First-principles data

crystal, symmetry, method, formation energy [eV/atom]
Al6As5Sb, P-4m2, TM, -0.3
Mg2TeS, Cm, revTPSS, -1.1
Ti2VC3, #164, mBEEF, -0.8
Ti4PN2S, P-6m2, optB88-vdW, -1.7
Hf3RuN4, #65, MACE-MPA-0 (machine-learned potential), -1.3
Ta3Sb, Pm-3n, AM05, -0.2
CdSiAsN, #24, PET-OMat-S (machine-learned potential), -0.2
LaRh2Pt3, #65, MACE-MPA-0 (machine-learned potential), -0.6